## orthorhombic K2LiSb (#63)
DFT (PBEsol) results
volume per atom: 34.5 Å3/atom

## monoclinic Hg2Al3GaTe8 (#5)
HSE06 hybrid DFT results
calculated minimum direct band gap: 1.876 eV

## beta-oxygen (O), (0001)-plane biaxial strain: -2%
r2SCAN+D3(BJ) results
remark: doubtful: two programs disagree under rVV10
volume per atom: 17.6 Å3/atom

## tetragonal Na2AgPS4 (#82), cell parameters taken from Na2AgAsS4
B1WC results
calculated band gap Eg: 2.75 eV

## monoclinic Cd3ZnS2Te2 (#6)
PBE0 results
calculated band gap Eg: 1.73 eV

## monoclinic AuCl3 (#14), (001)-plane biaxial strain: +1%
rev-vdW-DF2 results
remark: doubtful
reciprocal of the direction-averaged inverse hole effective mass: 1.993 m₀

## monoclinic ZrVPt2Se8 (#10)
r2SCAN meta-GGA results
remark: doubtful: it includes the strain energy of another functional's geometry
enthalpy of formation: -0.74 eV/atom

## rhombohedral TaMo3O8 (#148)
DFT (PBEsol) results
remark: doubtful: the result may have an error that comes from the set-up or the analysis
largest atomic spin magnetic moment: 1.388 μ_B

## monoclinic Fe3Co2Pt4Ni3 (#10)
DFT (PBEsol) results
enthalpy of formation: -0.15 eV/atom

## orthorhombic MgCdS2 (#38)
r2SCAN-L results
CBM effective mass: 0.25 m₀

## Cd4OS3 (Pmn21), +1.5% uniaxial strain along [100]
HSE06 hybrid DFT results
volume per atom: 23.0 Å3/atom

## monoclinic Ca2PtRhSi2 (#11), (001)-plane biaxial strain: -1.5%
PET-OMat-S (machine-learned potential) results
ΔE vs. the undeformed cell: 3.415 meV per atom
direction-averaged in-plane stress σip (positive for tension): -1.893 GPa

## hexagonal YPdGa (#189), (0001)-plane biaxial strain: -0.8%
r2SCAN meta-GGA results
volume per atom: 19.4 Å3/atom

## rhombohedral Pb5Se6 (#166)
r2SCAN+rVV10 results
volume per atom: 28.4 Å3/atom

## tetragonal Ag2CuSn2 (#139)
DFT (PBEsol) results
average DOS within approximately ±0.2 eV of the Fermi level: 0.334 states/eV per atom

## Fe4CoPb2 (R-3m)
DFT (PBEsol) results
volume per atom: 14.6 Å3/atom